HSE06 on r²SCAN geometries run on Zn2SnO4 (P4122) with Ti on 6.25% of the Zn sites (1.5×10²¹ cm⁻³), periodic array of neutral dopants, site beside 6 O, at the undoped r2SCAN lattice, site symmetry 2, no spin-orbit coupling (remark: not checked against measurements) finished: Ti d-band center (minority spin, in the conduction band) relative to the valence band maximum = 6.26 eV, E − E_V at the bottom of the minority-spin Ti d conduction-band level = 6.15 eV, E_top of the minority-spin Ti d conduction-band level − E_VBM = 6.45 eV, filling of the minority-spin CB level with Ti d character = 0.0 %, share on Ti of the minority-spin Ti d level in the conduction band = 71 %